Al2VO4 (I-42d) (gap: HSE06, wavelength: 589, thickness: 500) was studied in r2SCAN with independent particles and HSE06's gap, where its absorption coefficient at 589 nm equals 0.00 per μm, its limiting solar efficiency of a film 500 nm thick equals 2.7 % and its electronic permittivity by independent particles equals 3.67.